DFT results

## La2 Mg1 Sc1 (P4/mmm)
DFT-r2SCAN results
N(E$_F$): 1.15 per eV per atom

## sodium orthothioborate (C2/c)
DFT-r2SCAN results
effective electron mass at 13° to the c direction: 1.6 m₀
electron mass in a direction 13° away from the perpendicular to the b–c plane: 1.9 m₀
electron effective mass along b: 2.0 m₀

## B1 H9 N3 P1 (P2$_1$/c)
r2SCAN+rVV10 results
CBM effective mass: 0.62 m₀

## Pb1 Rb1 (I4$_1$/acd)
DFT-r2SCAN results
electric field gradient V$_{zz}$ at Pb: 17.8 ×10²¹ V/m²
Pb-site field-gradient asymmetry parameter: 0.68

## TaSbO4 (Pc)
DFT-r2SCAN results
avg. Bader charge (Ta): 2.99 e
avg. Bader charge (Sb): 2.06 e
avg. Bader charge (O): -1.26 e

## C$_{20}$H$_{18}$Cl$_4$N$_8$Pd$_2$ (P-1)
r2SCAN+rVV10 results
heat of formation: -0.05 eV/atom

## Cu1 Ni1 O2 (C2/m)
r2SCAN+U results
density-of-states mass of conduction electrons: 8.9 m₀
effective density of states in the conduction band at 300 K: 6.6e+20 cm⁻³
spacing of the two lowest conduction bands in the spin channel of the CBM: 1.64 eV
m$_h$*: 1.7 m₀
hole DOS effective mass: 1.9 m₀
effective valence band density of states (300 K): 6.8e+19 cm⁻³

## Ba(SeH)I (C2/m)
r2SCAN+rVV10 results
E_above_hull: 48 meV per atom
cohesive energy: 3.54 eV/atom
density: 4.13 g/cm^3
formation energy E$_f$ calculated with spin–orbit coupling (SOC): -1.358 eV/atom

## Ag1 Ga3 (Pm-3m)
DFT-r2SCAN results
real relative permittivity (n² − k²) at 633 nm: -33
imaginary part of the dielectric constant at a wavelength of 633 nm: 29

## Ag1 Ga1 Sc1 (Imm2)
DFT-r2SCAN results
energy width ΔE of the hyperbolic window: 0.03 eV
average interband contribution to Im(ε) in the 800–2500 nm range: 32

## LaCuNb2O7Br (P4/mmm)
DFT-r2SCAN results
band-gap shift per unit pressure: -1.0 meV/GPa
calculated ∂E$_g$/∂(ln V): 0.16 eV
calculated logarithmic volume derivative of the minimum direct bandgap: -0.88 eV
normalized volume derivative of the magnetic moment, (V/M)(dM/dV): 0.47
B: 154 GPa

## Pd6 Si4 Y1 (P-6m2)
DFT-r2SCAN results
Y 4d PDOS at E$_F$ (states/eV/Y atom): 0.72
Pd 4d PDOS at E$_F$ (states/eV/Pd atom): 0.24
Si 3p PDOS at E$_F$ (states/eV/Si atom): 0.36

## Ce2 Cu1 Rb1 Te4 (Cmcm)
r2SCAN+rVV10 results
absolute local spin moment on Ce including SOC: 1.01 μ_B

## Pt2 Rh3 V3 (Immm)
DFT-r2SCAN results
density of states at the Fermi energy including spin-orbit interaction: 0.65 per eV per atom
cohesive energy including spin-orbit coupling: 5.46 eV/atom

## LiFeP2O7 (C2)
r2SCAN+U shifted to the HSE06 gap results
long-wavelength index of refraction: 1.75
ion-clamped dielectric constant: 3.08
real part of the complex refractive index at 589 nm: 1.79
birefringence Δn at long wavelengths: 0.043
Δn at 589 nm: 0.049
Abbe coefficient: 27

## Co1 In1 Nb1 Ru1 (F-43m)
DFT-r2SCAN results
average Bader volume per Nb atom: 13.9 Å³
average Bader volume per Co atom: 13.5 Å³
average Bader volume per Ru atom: 18.8 Å³
average Bader volume per In atom: 15.6 Å³